crystal  system  functional  remark  out-of-plane polar cation-anion offset in cation plane 1 [Å]  out-of-plane polar cation-anion offset in cation plane 2 [Å]  out-of-plane polar cation-anion offset in cation plane 3 [Å]  out-of-plane polar cation-anion offset in cation plane 4 [Å]  out-of-plane polar cation-anion offset in cation plane 5 [Å]  out-of-plane polar cation-anion offset in cation plane 6 [Å]
wurtzite Al₀.₈₆Sc₀.₁₄N(0001) film sandwiched between N-terminated TaN(111) electrodes under short-circuit conditions  8 cation planes thick, ordered alloy with zigzag chains of the rarer cation, rock-salt TaN strained to fit the film, abrupt single-domain model, planes counted from the interface that the polarization points away from  r2SCAN+rVV10  not checked against measurements; an electrode reconstructed  0.55  0.55  0.56  0.55  0.55  0.55